{"compound": "TaNbN2", "space_group": "P-6m2", "system": "1 + 1 superlattice", "method": "PET-OMat-S (machine-learned potential)", "Hill shear modulus [GPa]": 218.0, "Young's modulus (Voigt–Reuss–Hill average) [GPa]": 536.5, "c11 [GPa]": 615.7, "c12 [GPa]": 192.0, "c13 [GPa]": 151.7, "c33 [GPa]": 770.8}